First-principles data

When RaAg₄S₃ (space group Cmcm, no. 63) is calculated with DFT-r2SCAN, the formation energy from the elements is -0.7 eV atom⁻¹.
When C11H9FN2O5 (space group P-1) is calculated with r2SCAN+rVV10, the formation energy from the elements is -0.5 eV atom⁻¹.
When CoNi4Zn3 (space group P4/mmm) is calculated with DFT-r2SCAN, the formation energy from the elements is -0.2 eV atom⁻¹.
When ordered spinel Li₂MgMn₃O₈ is calculated with r2SCAN+U, the formation energy from the elements is -2.2 eV atom⁻¹.
We ran DFT-r2SCAN on CaRhGa₄ (space group Cmcm, no. 63) and found that its formation energy from the elements is -0.5 eV atom⁻¹.
We ran DFT-r2SCAN on Ti4CrRh3 (space group P4/mmm) and found that its formation energy from the elements is -0.6 eV atom⁻¹.
When Co₂FeF₆ (space group P4₂/mnm, no. 136) is calculated with r2SCAN+U, the formation energy from the elements is -2.4 eV atom⁻¹.
We ran DFT-r2SCAN on Nb₂V₃B₆ (space group Cmmm, no. 65) and found that its formation energy from the elements is -0.8 eV atom⁻¹.
When La2IrAgGe4 (space group Amm2) is calculated with DFT-r2SCAN, the formation energy from the elements is -0.7 eV atom⁻¹.
When BaLaAg₄ (space group Pmmm, no. 47) is calculated with DFT-r2SCAN, the formation energy from the elements is -0.3 eV atom⁻¹.
When C9H17B10NO (space group P-1) is calculated with r2SCAN+rVV10, the formation energy from the elements is -0.1 eV atom⁻¹.
We ran DFT-r2SCAN on YPd₄Au₇ (space group P-1, no. 2) and found that its formation energy from the elements is -0.3 eV atom⁻¹.
We ran r2SCAN+rVV10 on SrLa₃As₄ (space group P2/c, no. 13) and found that its formation energy from the elements is -1.6 eV atom⁻¹.
When astrakhanite-type Na₂Cd(SO₄)₂·4H₂O is calculated with DFT-r2SCAN, the formation energy from the elements is -1.4 eV atom⁻¹.
When MgMnVO₄ (space group C222₁, no. 20) is calculated with r2SCAN+U, the formation energy from the elements is -2.5 eV atom⁻¹.
We ran DFT-r2SCAN on Tb₂Fe₃Si₅ (space group P4/mnc, no. 128) and found that its formation energy from the elements is -0.6 eV atom⁻¹.
We ran r2SCAN+rVV10 on BaPb2As2 (space group R-3m) and found that its formation energy from the elements is -0.7 eV atom⁻¹.
We ran DFT-r2SCAN on TiAgAu (space group P4/nmm, no. 129) and found that its formation energy from the elements is -0.3 eV atom⁻¹.
When Li2PdH5 (space group Cmcm) is calculated with DFT-r2SCAN, the formation energy from the elements is -0.3 eV atom⁻¹.
We ran DFT-r2SCAN on TiNb3Mo (space group Cm) and found that its formation energy from the elements is 0.0 eV atom⁻¹.
When SrLaCu₂Sb₂ (space group P-3m1, no. 164) is calculated with r2SCAN+rVV10, the formation energy from the elements is -0.9 eV atom⁻¹.
We ran DFT-r2SCAN on NpMgPd₆ (space group P4/mmm, no. 123) and found that its formation energy from the elements is -0.6 eV atom⁻¹.
We ran DFT-r2SCAN on TiV₂Al₂ (space group P4/mbm, no. 127) and found that its formation energy from the elements is -0.2 eV atom⁻¹.
When Zr₄RhPt (space group I422, no. 97) is calculated with DFT-r2SCAN, the formation energy from the elements is -0.7 eV atom⁻¹.
We ran DFT-r2SCAN on Nb₅Rh₆Ga (space group Immm, no. 71) and found that its formation energy from the elements is -0.5 eV atom⁻¹.
When Li₂HgHfF₈ (space group I-4, no. 82) is calculated with DFT-r2SCAN, the formation energy from the elements is -3.2 eV atom⁻¹.
We ran DFT-r2SCAN on Ti6NiGe2 (space group P-62m) and found that its formation energy from the elements is -0.5 eV atom⁻¹.
When Ta₂CoRh₅ (space group Pbam, no. 55) is calculated with DFT-r2SCAN, the formation energy from the elements is -0.6 eV atom⁻¹.
When C19H13NO (space group P-1) is calculated with r2SCAN+rVV10, the formation energy from the elements is 0.0 eV atom⁻¹.
When Ra₃P₂S₈ (space group P-3m1, no. 164) is calculated with r2SCAN+rVV10, the formation energy from the elements is -1.5 eV atom⁻¹.
When BiSc₄Te₂Se (space group P2/m, no. 10) is calculated with DFT-r2SCAN, the formation energy from the elements is -1.3 eV atom⁻¹.
We ran r2SCAN+rVV10 on InGa₂Sb₃ (space group Cc, no. 9) and found that its formation energy from the elements is -0.2 eV atom⁻¹.